First-principles data

Mn6 N2 Pt1 Ru1 (P4/mmm); WC (remark: doubtful: it includes the strain energy of another functional's geometry); formation energy -0.30 eV per atom
Bi1 Hf1 Na1 O6 Sr1 (F$\bar{4}$3m); PBE0; calculated band gap 3.97 eV